Task: estimate the optB88-vdW on rev-vdW-DF2 geometries result for an ordered monolayer of the phosphonic acid C6H6F9O3P (R-PO(OH)2 → RPO3H* + ½ H2, R = 1H,1H,2H,2H-perfluorohexyl) on bare RuAl(110) (2.28 molecules per nm², 2 per cell) (remark: this kind of calculation missed its lab check; r2SCAN+rVV10's magnetism here may be an artefact; such changes were mostly too negative; noisy by about 0.05 eV).
Answer: change in work function on coating -0.16 eV

Q: What does optB88-vdW on rev-vdW-DF2 geometries give for an ordered monolayer of the sulfonic acid C12H26O3S (R-SO3H → RSO3* + H*, R = dodecyl, H* on a surface anion) on bare tetragonal SrTiO3(001), SrO-ended (grafting density 2.2 molecules/nm², 2 per simulation cell) (remark: this kind of calculation missed its lab check; such changes were mostly too negative)?
A: The change in work function on coating (the step in the vacuum level, with no band bending) is 0.90 eV.

Task: estimate the optB88-vdW on rev-vdW-DF2 geometries result for an ordered monolayer of the carboxylic acid C12H25NO2 (R-COOH → RCOO* + ½ H2, R = 11-aminoundecyl) on adsorbate-free Ta(110) surface (grafting density 4.35 molecules/nm², 1 per simulation cell) (remark: this kind of calculation missed its lab check; such changes were mostly too negative; noisy by about 0.05 eV; a carboxylate has bent over, and binds through its carbon too).
Answer: change in work function on coating -2.31 eV

Q: What does rev-vdW-DF2 give for an ordered monolayer of the carboxylic acid C7HF5O2 (R-COOH → RCOO* + H*, R = pentafluorophenyl, H* on a surface anion) on clean (001) surface of monoclinic HfO2 (grafting density 1.9 molecules/nm², 1 per simulation cell) (remark: this kind of calculation missed its lab check; such changes were mostly too negative; the surface may rebuild to a lower form; the reference surface relaxed to a lower form)?
A: The change in work function on coating (the step in the vacuum level, with no band bending) is -0.96 eV.

Q: What does r²SCAN+rVV10 on rev-vdW-DF2 geometries give for an ordered monolayer of the alcohol C10H5F17O (R-OH → RO* + ½ H2, R = 1H,1H,2H,2H-perfluorodecyl) on adsorbate-free Au(111) surface (grafting density 2.75 molecules/nm², 1 per simulation cell) (remark: this kind of calculation missed its lab check; such changes were mostly too negative; without the herringbone reconstruction)?
A: The change in work function on coating is 0.66 eV.

Task: estimate the r²SCAN+rVV10 on rev-vdW-DF2 geometries result for an ordered monolayer of the thiol C11H25NS (R-SH → RS* + ½ H2, R = 11-aminoundecyl) on adsorbate-free Cu(100) surface (grafting density 4.51 molecules/nm², 2 per simulation cell) (remark: this kind of calculation missed its lab check; without the metal adatoms that real thiolates bind; such changes were mostly too negative).
Answer: change in work function on coating -2.23 eV

Task: estimate the optB88-vdW on rev-vdW-DF2 geometries result for an ordered monolayer of the alcohol C10H5F17O (R-OH → RO* + H*, R = 1H,1H,2H,2H-perfluorodecyl, H* on a surface anion) on bare monoclinic ZrO2(001) (3.73 molecules per nm², 1 per cell) (remark: this kind of calculation missed its lab check; such changes were mostly too negative; the surface may rebuild to a lower form).
Answer: change in work function on coating (the step in the vacuum level, with no band bending) 0.71 eV

Task: estimate the optB88-vdW on rev-vdW-DF2 geometries result for an ordered monolayer of the aminosilane C14H16F17NSi (O-H* + R-SiMe2(NMe2) → O-SiMe2R* + HNMe2, R = 1H,1H,2H,2H-perfluorodecyl) on hydroxylated α-Al2O3(1-102) with 4.1 terminal and 4.1 bridging OH per nm² (grafting density 2.74 molecules/nm², 2 per simulation cell) (remark: this kind of calculation missed its lab check; such changes were mostly too negative).
Answer: change in work function on coating (the step in the vacuum level, with no band bending) 1.00 eV

Q: What does r²SCAN+rVV10 on rev-vdW-DF2 geometries give for an ordered monolayer of the phosphonic acid C4H11O3P (R-PO(OH)2 → RPO3H* + H*, R = butyl, H* on a surface anion) on bare rutile SnO2(110) (3.11 molecules per nm², 2 per cell) (remark: this kind of calculation missed its lab check; sensitive to the slab's thickness; such changes were mostly too negative; a proton has passed between the heads, so the equation gives their average form)?
A: The change in work function on coating (the step in the vacuum level, with no band bending) is -1.63 eV.

Q: What does BEEF-vdW on rev-vdW-DF2 geometries give for an ordered monolayer of the phosphonic acid C11H25O3P (R-PO(OH)2 → RPO3H* + ½ H2, R = undecyl) on adsorbate-free Rh(111) surface (grafting density 4.02 molecules/nm², 1 per simulation cell) (remark: this kind of calculation missed its lab check; such changes were mostly too negative)?
A: The change in work function on coating is -1.13 eV.

Q: What does r²SCAN+rVV10 on rev-vdW-DF2 geometries give for an ordered monolayer of the thiol C6H6S (R-SH → RS* + H*, R = phenyl, H* on a surface anion) on clean rutile TiO2(110) (grafting density 2.61 molecules/nm², 1 per simulation cell) (remark: this kind of calculation missed its lab check; sensitive to the slab's thickness; such changes were mostly too negative)?
A: The change in work function on coating (the step in the vacuum level, with no band bending) is -0.48 eV.

Task: estimate the r²SCAN+rVV10 on rev-vdW-DF2 geometries result for an ordered monolayer of the amine C12H27N (R-NH2 → RNH2*, R = dodecyl) on clean hexagonal La2O3(0001) (grafting density 3.74 molecules/nm², 2 per simulation cell) (remark: this kind of calculation missed its lab check; such changes were mostly too negative).
Answer: change in work function on coating (the step in the vacuum level, with no band bending) -1.11 eV

Task: estimate the rev-vdW-DF2 result for an ordered monolayer of the amine C4H11N (R-NH2 → RNH2*, R = butyl) on uncoated RuO2(110) substrate (grafting density 2.55 molecules/nm², 1 per simulation cell) (remark: this kind of calculation missed its lab check; r2SCAN+rVV10's magnetism here may be an artefact; such changes were mostly too negative; without spin, though the layer may be magnetic).
Answer: change in work function on coating -1.84 eV

Q: What does optB88-vdW on rev-vdW-DF2 geometries give for an ordered monolayer of the amine C18H39N (R-NH2 → RNH2*, R = octadecyl) on bare CoSi2(111), ending in a Si-Co-Si trilayer (grafting density 5.47 molecules/nm², 2 per simulation cell) (remark: this kind of calculation missed its lab check; such changes were mostly too negative; noisy by about 0.05 eV; not every molecule is bonded to the surface)?
A: The change in work function on coating is -2.96 eV.